Computed values

## InGaZnO4 (amorphous), O atom (bonded to 1 In, 1 Ga and 2 Zn; to 1 In, 1 Ga and 1 Zn without the defect; 3.78 Å from the defect) at an O vacancy (charge +2; the missing O was bonded to 1 Ga and 2 Zn; nearest metals Zn at 1.9 Å, Ga at 2.1 Å, Zn at 2.6 Å, Zn at 2.8 Å and Zn at 3.3 Å)
DFT-r2SCAN results
remark: not checked against measurements; a learned potential made the glass; without the cell's charged background, about 0.2 eV higher per unit of positive charge; with the core hole its sign may differ
initial-state O 1s core-level shift (CLS) from the mean O binding energy in the defect-free film: 0.29 eV
change in the atom's initial-state O 1s binding energy on introducing the defect: 0.48 eV